Simulation summary

r2SCAN+rVV10 with HSE06 band edges gives an In_Cd center in rhombohedral CdGaSbSe (R3m) (in the growth limit that most favours this defect) a formation energy at the VBM for charge state +1 of -0.25 eV, a formation energy at the VBM for charge state 0 of 0.71 eV and a formation energy at the VBM for charge state -1 of 2.27 eV. DFT (r2SCAN) gives the Al_Mo + Mo_Al antisite pair in MoAlB MAB phase (Cmcm) (charge: 0) a close anti-site pair energy of 3.20 eV.